Simulation summary

Crystal	Theory	Remark	log10(k1/s⁻¹), forward step, T = 200 °C	log10(k1/s⁻¹), forward step, T = 300 °C	log10(k1/s⁻¹), forward step, T = 400 °C	Common logarithm of the rate constant of the back reaction in s⁻¹ per site, at 300 °C and unit coverages
SiH2N(CH3)2* dissociation into N(CH3)2* and SiH2* on Mo(110)	harmonic transition-state theory on RPBE//rev-vdW-DF2	-	9.7	10.4	10.9	6.5
the reaction cyclo[CH(O)CHCHCHCHCH]* → cyclo[CCH(O)CHCHCHCH]* + H* on Ru(10-11)	harmonic transition-state theory on optB88-vdW//rev-vdW-DF2	the same calculation in rev-vdW-DF2 missed its lab check on barriers	6.8	7.9	8.6	8.1